Simulation summary

Compound  System  Functional  Remark  Chlorine-hydrogen distance in the transition-state geometry, for the bond that breaks [angstrom]  Lower bound on the imaginary frequency of the transition state [cm^-1]
fluorinated m-HfO2(-111), F areal density 18.3 × 10¹⁴ cm⁻²  etch step HCl(g) → Cl (on 1 Hf) + H (on 1 O), with the surface's Hf-F and Hf-F formed, and O-Hf and Hf-F parted (HCl splitting its H-Cl bond, starting over Hf and O), surface area of 1.31 nm² per cell  r²SCAN+rVV10  the saddle covers only a later part of the step; the surface is metastable, as it has a lower form  1.59  462